Within GGA-PBEsol, monoclinic Ge2BiSb3Te4Se4 (Cm) is found to have a mean distance from Te to its 2 nearest neighbours of 2.839 Å and a mean distance from Se to its 2 nearest neighbours of 2.796 Å.

monoclinic TeSe11 (C2) was studied in PBE+D3(BJ), where its mean distance from Te to its 2 nearest neighbours equals 2.639 Å and its mean distance from Se to its 2 nearest neighbours equals 2.471 Å.

monoclinic Be2CdZnTeSe3 (Cm) was studied in GGA-PBEsol, where its mean distance from Te to its 2 nearest neighbours equals 2.433 Å and its mean distance from Se to its 2 nearest neighbours equals 2.277 Å.

Within PBE+D3(BJ), monoclinic BiSb3STeSe4 (Cm) is found to have a mean distance from Te to its 2 nearest neighbours of 2.873 Å and a mean distance from Se to its 2 nearest neighbours of 2.801 Å.